Computed values

With r2SCAN, we obtain for an In atom (bonded to 5 O at 2.06 to 2.20 Å) in a-InGaZnO4 (low density, 5.24 g/cc) (defect-free, quenched sample 4) (remark: such values missed their lab check, which had only other elements; a learned potential made the glass; the sign means little, as η is near 1) a QCC C_Q for In-115 of 148 MHz and a quadrupole asymmetry parameter η of 0.91. Calculations on one Kr atom in low-density non-crystalline SiO2 (at one cell's lowest site, centred 3.35 Å from the nearest atom of the undisturbed glass, closest contact Kr to O 3.38 Å) with rev-vdW-DF2 on r2SCAN+rVV10 geometries (remark: not checked against measurements; the glass is a bond-switching model) yield an E_sol (vs. free gas, < 0 if bound) of -0.25 eV.